First-principles data

Compound & Space group & System & Theory & Lowest ω_opt(Γ) (< 0 if imaginary) [cm^-1] \\
\hline
TiMoN₂ & P3̄m1 & - & SevenNet-l3i5 (machine-learned potential) & -146.3 \\
Sn4Ge2Se3Te3 & P3m1 & - & PET-OMat-S (machine-learned potential) & 25.77 \\
wurtzite InSb & - & under biaxial strain of +1% in the (112̄0) plane, other dimensions fixed & MACE-MPA-0 (machine-learned potential) & 36.96 \\
NbWAl₆ & Cmmm & - & MACE-MPA-0 (machine-learned potential) & 93.57 \\
cubic Laves phase LaNi₂ & - & (001) plane strained biaxially by -1.5% & DFT (PBE) & 96.29 \\
PdAuIn₄Sb₄ & C222 & - & MACE-MPA-0 (machine-learned potential) & 24.65 \\
W₅Mo₂ & Fmmm & - & DFT (PBE) & 55.21 \\
fluorite HfH₂ & Fm3̄m & - & DFT (PBE) & 1067 \\
L12 TiPt3 & Pm-3m & +1.2% biaxial strain in the (001) plane & MEAM (force field) & 119.1 \\
NaAlSi & P4/nmm & - & PET-MAD-S 1.6 (machine-learned potential) & 129.1 \\
ZrGeSiO₆ & P2 & - & rigid-ion Morse (force field) & -38.96 \\
TiMo & Cmmm & +2.4% shear, axes [100] and [010] & PET-MAD-S 1.6 (machine-learned potential) & 171.1 \\